According to scalar-relativistic Hartree-Fock, the Be–Cu pair (neutral atoms, isolated) (lowest electronic state found, head-on collision, by centre-of-mass energy) (remark: not checked against measurements) has a closest-approach distance at 1000 eV of 0.2942 Å and a closest-approach distance at 3000 eV of 0.1791 Å.

At the scalar-relativistic CCSD(T) level, the N–Ag pair (neutral atoms, isolated) (lowest electronic state found, head-on collision, by centre-of-mass energy) (remark: not checked against measurements) shows a closest-approach distance at 1 eV of 1.606 Å, a closest-approach distance at 3 eV of 1.488 Å, a closest-approach distance at 10 eV of 1.293 Å, a closest-approach distance at 30 eV of 1.080 Å, a closest-approach distance at 100 eV of 0.836 Å and a closest-approach distance at 300 eV of 0.637 Å.

At the scalar-relativistic CCSD(T) level, the Zn–Zr pair (neutral atoms, isolated) (lowest electronic state found, head-on collision, by centre-of-mass energy) (remark: not checked against measurements; less sure, as one determinant describes the pair poorly) shows a closest-approach distance at 3 eV of 1.972 Å and a closest-approach distance at 10 eV of 1.648 Å.

At the scalar-relativistic ωB97M-V level, the Rb–Xe pair (neutral atoms, isolated) (lowest electronic state found, head-on collision, by centre-of-mass energy) (remark: not checked against measurements) shows a closest-approach distance at 1 eV of 2.826 Å, a closest-approach distance at 3 eV of 2.473 Å, a closest-approach distance at 10 eV of 2.071 Å, a closest-approach distance at 30 eV of 1.692 Å, a closest-approach distance at 100 eV of 1.289 Å and a closest-approach distance at 300 eV of 0.971 Å.

At the scalar-relativistic LDA level, the Rh–Ta pair (neutral atoms, isolated) (lowest electronic state found, head-on collision, by centre-of-mass energy) (remark: not checked against measurements) shows a closest-approach distance at 300 eV of 0.937 Å, a closest-approach distance at 1000 eV of 0.715 Å and a closest-approach distance at 3000 eV of 0.528 Å.

According to scalar-relativistic LDA, the F–Sb pair (neutral atoms, isolated) (lowest electronic state found, head-on collision, by centre-of-mass energy) (remark: not checked against measurements) has a closest-approach distance at 1000 eV of 0.4842 Å and a closest-approach distance at 3000 eV of 0.3166 Å.

According to scalar-relativistic ωB97M-V, the Mo–Re pair (neutral atoms, isolated) (lowest electronic state found, head-on collision, by centre-of-mass energy) (remark: not checked against measurements) has a closest-approach distance at 300 eV of 0.941 Å, a closest-approach distance at 1000 eV of 0.714 Å and a closest-approach distance at 3000 eV of 0.525 Å.

According to scalar-relativistic LDA, the Sb–Bi pair (neutral atoms, isolated) (lowest electronic state found, head-on collision, by centre-of-mass energy) (remark: not checked against measurements; lacks spin-orbit coupling, which matters here) has a closest-approach distance at 1 eV of 2.004 Å, a closest-approach distance at 3 eV of 1.937 Å, a closest-approach distance at 10 eV of 1.787 Å, a closest-approach distance at 30 eV of 1.574 Å and a closest-approach distance at 100 eV of 1.296 Å.

According to scalar-relativistic Hartree-Fock, the Ge–Sn pair (neutral atoms, isolated) (lowest electronic state found, head-on collision, by centre-of-mass energy) (remark: not checked against measurements) has a closest-approach distance at 1 eV of 2.047 Å, a closest-approach distance at 3 eV of 1.923 Å, a closest-approach distance at 10 eV of 1.675 Å, a closest-approach distance at 30 eV of 1.405 Å, a closest-approach distance at 100 eV of 1.124 Å and a closest-approach distance at 300 eV of 0.894 Å.

According to scalar-relativistic LDA, the Se–Cs pair (neutral atoms, isolated) (lowest electronic state found, head-on collision, by centre-of-mass energy) (remark: not checked against measurements) has a closest-approach distance at 1000 eV of 0.681 Å and a closest-approach distance at 3000 eV of 0.4786 Å.

According to scalar-relativistic LDA, the He–In pair (neutral atoms, isolated) (lowest electronic state found, head-on collision, by centre-of-mass energy) (remark: not checked against measurements) has a closest-approach distance at 1000 eV of 0.2807 Å and a closest-approach distance at 3000 eV of 0.1587 Å.

According to scalar-relativistic MP2, the Si–Ti pair (neutral atoms, isolated) (lowest electronic state found, head-on collision, by centre-of-mass energy) (remark: not checked against measurements) has a closest-approach distance at 1 eV of 1.698 Å, a closest-approach distance at 3 eV of 1.603 Å, a closest-approach distance at 10 eV of 1.420 Å, a closest-approach distance at 30 eV of 1.179 Å, a closest-approach distance at 300 eV of 0.671 Å and a closest-approach distance at 1000 eV of 0.4371 Å.

According to scalar-relativistic PBE0, the B–Y pair (neutral atoms, isolated) (lowest electronic state found, head-on collision, by centre-of-mass energy) (remark: not checked against measurements) has a closest-approach distance at 1 eV of 1.593 Å, a closest-approach distance at 3 eV of 1.474 Å, a closest-approach distance at 10 eV of 1.262 Å, a closest-approach distance at 30 eV of 1.043 Å, a closest-approach distance at 100 eV of 0.802 Å and a closest-approach distance at 300 eV of 0.575 Å.

At the scalar-relativistic MP2 level, the Li–Cs pair (neutral atoms, isolated) (lowest electronic state found, head-on collision, by centre-of-mass energy) (remark: not checked against measurements) shows a closest-approach distance at 10 eV of 1.491 Å, a closest-approach distance at 30 eV of 1.149 Å, a closest-approach distance at 100 eV of 0.802 Å, a closest-approach distance at 300 eV of 0.559 Å, a closest-approach distance at 1000 eV of 0.3448 Å and a closest-approach distance at 3000 eV of 0.2095 Å.

According to scalar-relativistic PBE0, an isolated pair of neutral Ne and Mn atoms (lowest electronic state found, head-on collision, by centre-of-mass energy) (remark: not checked against measurements) has a closest-approach distance at 1000 eV of 0.4029 Å and a closest-approach distance at 3000 eV of 0.254 Å.

At the scalar-relativistic PBE0 level, the Fe–Ba pair (neutral atoms, isolated) (lowest electronic state found, head-on collision, by centre-of-mass energy) (remark: not checked against measurements) shows a closest-approach distance at 1 eV of 1.967 Å, a closest-approach distance at 3 eV of 1.773 Å, a closest-approach distance at 10 eV of 1.558 Å, a closest-approach distance at 30 eV of 1.330 Å, a closest-approach distance at 100 eV of 1.077 Å and a closest-approach distance at 300 eV of 0.857 Å.

At the scalar-relativistic PBE0 level, the Lu–Au pair (neutral atoms, isolated) (lowest electronic state found, head-on collision, by centre-of-mass energy) (remark: not checked against measurements) shows a closest-approach distance at 1000 eV of 0.764 Å and a closest-approach distance at 3000 eV of 0.581 Å.

At the scalar-relativistic r2SCAN level, the Ne–In pair (neutral atoms, isolated) (lowest electronic state found, head-on collision, by centre-of-mass energy) (remark: not checked against measurements) shows a closest-approach distance at 1000 eV of 0.4955 Å and a closest-approach distance at 3000 eV of 0.3258 Å.

According to scalar-relativistic PBE0, a pair of neutral Li atoms in vacuum (lowest electronic state found, head-on collision, by centre-of-mass energy) (remark: not checked against measurements) has a closest-approach distance at 1000 eV of 0.0860 Å.

At the scalar-relativistic r2SCAN level, an isolated pair of neutral He and Ar atoms (lowest electronic state found, head-on collision, by centre-of-mass energy) (remark: this method missed its lab check on noble gases' repulsion below 80 eV) shows a closest-approach distance at 1000 eV of 0.1906 Å and a closest-approach distance at 3000 eV of 0.0963 Å.

According to scalar-relativistic Hartree-Fock, the Cd–Xe pair (neutral atoms, isolated) (lowest electronic state found, head-on collision, by centre-of-mass energy) (remark: not checked against measurements) has a closest-approach distance at 1 eV of 2.882 Å, a closest-approach distance at 3 eV of 2.402 Å, a closest-approach distance at 10 eV of 1.952 Å, a closest-approach distance at 30 eV of 1.600 Å, a closest-approach distance at 100 eV of 1.266 Å and a closest-approach distance at 300 eV of 1.006 Å.

According to scalar-relativistic CCSD(T), the In–Ba pair (neutral atoms, isolated) (lowest electronic state found, head-on collision, by centre-of-mass energy) (remark: not checked against measurements) has a closest-approach distance at 1000 eV of 0.741 Å and a closest-approach distance at 3000 eV of 0.533 Å.

According to scalar-relativistic CCSD(T), an isolated pair of neutral Ca and Co atoms (lowest electronic state found, head-on collision, by centre-of-mass energy) (remark: not checked against measurements) has a closest-approach distance at 10 eV of 1.346 Å, a closest-approach distance at 30 eV of 1.138 Å, a closest-approach distance at 100 eV of 0.895 Å, a closest-approach distance at 300 eV of 0.694 Å, a closest-approach distance at 1000 eV of 0.503 Å and a closest-approach distance at 3000 eV of 0.3361 Å.

According to scalar-relativistic PBE0, the Se–Lu pair (neutral atoms, isolated) (lowest electronic state found, head-on collision, by centre-of-mass energy) (remark: not checked against measurements) has a closest-approach distance at 1000 eV of 0.669 Å and a closest-approach distance at 3000 eV of 0.4922 Å.

At the scalar-relativistic ωB97M-V level, an isolated pair of neutral Mg and Hg atoms (lowest electronic state found, head-on collision, by centre-of-mass energy) (remark: not checked against measurements) shows a closest-approach distance at 1000 eV of 0.561 Å and a closest-approach distance at 3000 eV of 0.3876 Å.

According to scalar-relativistic r2SCAN, the Na–Te pair (neutral atoms, isolated) (lowest electronic state found, head-on collision, by centre-of-mass energy) (remark: not checked against measurements) has a closest-approach distance at 1000 eV of 0.517 Å and a closest-approach distance at 3000 eV of 0.3458 Å.

According to scalar-relativistic CCSD(T), the P–Kr pair (neutral atoms, isolated) (lowest electronic state found, head-on collision, by centre-of-mass energy) (remark: not checked against measurements) has a closest-approach distance at 1 eV of 2.597 Å, a closest-approach distance at 3 eV of 2.056 Å, a closest-approach distance at 10 eV of 1.635 Å, a closest-approach distance at 30 eV of 1.345 Å, a closest-approach distance at 100 eV of 1.037 Å and a closest-approach distance at 300 eV of 0.752 Å.

According to scalar-relativistic r2SCAN, the Cu–Lu pair (neutral atoms, isolated) (lowest electronic state found, head-on collision, by centre-of-mass energy) (remark: not checked against measurements) has a closest-approach distance at 1000 eV of 0.644 Å and a closest-approach distance at 3000 eV of 0.4696 Å.

According to scalar-relativistic Hartree-Fock, the Si–V pair (neutral atoms, isolated) (lowest electronic state found, head-on collision, by centre-of-mass energy) (remark: not checked against measurements) has a closest-approach distance at 1 eV of 1.985 Å, a closest-approach distance at 3 eV of 1.775 Å, a closest-approach distance at 10 eV of 1.476 Å, a closest-approach distance at 30 eV of 1.202 Å, a closest-approach distance at 100 eV of 0.925 Å and a closest-approach distance at 300 eV of 0.677 Å.

According to scalar-relativistic LDA, the He–Mg pair (neutral atoms, isolated) (lowest electronic state found, head-on collision, by centre-of-mass energy) (remark: not checked against measurements) has a closest-approach distance at 1000 eV of 0.1527 Å and a closest-approach distance at 3000 eV of 0.0742 Å.

At the scalar-relativistic r2SCAN level, the K–Ir pair (neutral atoms, isolated) (lowest electronic state found, head-on collision, by centre-of-mass energy) (remark: not checked against measurements) shows a closest-approach distance at 300 eV of 0.845 Å, a closest-approach distance at 1000 eV of 0.617 Å and a closest-approach distance at 3000 eV of 0.4363 Å.

According to scalar-relativistic LDA, the O–Pt pair (neutral atoms, isolated) (lowest electronic state found, head-on collision, by centre-of-mass energy) (remark: not checked against measurements) has a closest-approach distance at 300 eV of 0.686 Å, a closest-approach distance at 1000 eV of 0.4889 Å and a closest-approach distance at 3000 eV of 0.3313 Å.